La$_{2}$ScInO$_{6}$ [P2$_{1}$/c] was studied in HSE, where its calculated energy band gap equals 6.0 eV.
LaPt$_{2}$GeSi [Pmm2] was studied in GGA-PBEsol, where its min. optical phonon freq. at Γ (imag. as negative) equals 41.84 cm-1.
Within r²SCAN, CaMg5W2O12 [P-1] is found to have a ρ of 5.499 g/cm³, an average nearest-neighbor distance of 1.953 Å, a lattice parameter a of 5.227 Å, a unit-cell parameter b of 5.366 Å, a lattice parameter c of 7.778 Å and a mean nearest-neighbour (NN) distance of calcium for a coordination number of 6 of 2.305 Å.
A neutral C vacancy in In2CO [R3m] (28-atom cell, from the pure elements) was studied in r2SCAN+D3(BJ)-ATM (remark: doubtful: it includes the strain energy of another functional's geometry), where its energy of formation equals -1.4 eV.
the B3 aluminium arsenide (1 1 0) surface (18.2-Å-thick slab) was studied in PW91, where its conduction band minimum below the vacuum level equals 4.4 eV. In experiments on AlAs (F-43m), the electron affinity is 3.5 eV (300 K).
Within GGA-PBE, the Na$_{2}$La$_{2}$Sb$_{2}$O (1 0 0) surface [Imm2] (4.7-Å-thick slab) is found to have a calculated minimum direct energy gap of 1.058 eV.
Within LAK, the (001) surface of Pb3Se2Te [Immm] (19.8 Å film) is found to have a calculated energy band gap of 0.7 eV.
Within HSE, a neutral vacancy on the indium sublattice in ordered ScIn$_{0.5}$Al$_{0.5}$O$_{3}$ [R3] (40-atom simulation cell) is found to have a calculated widest DOS gap near the Fermi level E$_{F}$ of 3.407 eV, a calculated occupied-unoccupied gap of 1.988 eV, a total spin magnetic moment of the cell of 3 Bohr magnetons and a maximum site-projected spin moment of 0.592 Bohr magnetons.